Calculated properties

baddeleyite (ZrO2), Ti dopant on a Zr site neighboring a Sc dopant on a Zr site, charge 0, spin 1/2, about C1 symmetry, nucleus: Zr with 7 O at 2.06 to 2.26 Å, 2.26 Å from the atom with the most spin | r2SCAN on HSE06 geometries (remark: a lower, rearranged state exists) | quadrupole coupling eQVzz/h of ⁹¹Zr: -31.9 MHz | net spin on the atom (in its Voronoi cell): -0.013 electrons